- AuGa, (10-10)-oriented film, approximately 10 Å thick, with Pb on the outermost Ga sites: HSE06 hybrid DFT (remark: doubtful) D(E) averaged from about 0.2 eV below to about 0.2 eV above EF 0.311 states/eV per atom
- TaRh2 [Cmmm, #65]: BEEF-vdW D(E) averaged from about 0.2 eV below to about 0.2 eV above EF 0.509 states/eV per atom
- BaMg5Pt2 (010) surface [Immm, #71], film 8.2 angstroms in thickness: v2-sregTM (remark: doubtful) D(E) averaged from about 0.2 eV below to about 0.2 eV above EF 0.512 states/eV per atom
- Ti4VGe3 (101) surface [I4/mcm, #140], film 6.6 angstroms in thickness: DFT-LDA D(E) averaged from about 0.2 eV below to about 0.2 eV above EF 1.172 states/eV per atom
- SrNbO3 (001) surface [Pnma, #62], film 8.5 angstroms in thickness: HSE06 hybrid DFT D(E) averaged from about 0.2 eV below to about 0.2 eV above EF 0.283 states/eV per atom
- ThSi2-type yttrium disilicide: rev-vdW-DF2 D(E) averaged from about 0.2 eV below to about 0.2 eV above EF 0.424 states/eV per atom
- Sc4CN (010) surface [C2/m, #12], film 9.7 angstroms in thickness: GGA-PBEsol D(E) averaged from about 0.2 eV below to about 0.2 eV above EF 0.891 states/eV per atom
- Mg3Y3AuCu2 [P-62m]: v2-sregTM D(E) averaged from about 0.2 eV below to about 0.2 eV above EF 0.906 states/eV per atom
- BaRhPdSb2, (100) film, about 9 Å thick (on the ordered crystal's own axes): HSE06 hybrid DFT D(E) averaged from about 0.2 eV below to about 0.2 eV above EF 0.533 states/eV per atom
- ZrPdSb [Pnma], (001) surface, 15.8 Å film: mBEEF D(E) averaged from about 0.2 eV below to about 0.2 eV above EF 0.540 states/eV per atom
- YZr4N4 [I4/m, #87]: HSE06 hybrid DFT D(E) averaged from about 0.2 eV below to about 0.2 eV above EF 0.281 states/eV per atom
- CrCu8 [I4/mmm, #139]: r2SCAN meta-GGA D(E) averaged from about 0.2 eV below to about 0.2 eV above EF 0.326 states/eV per atom, spin polarization near EF -7.06 %, maximum site-projected spin moment 3.553 μ_B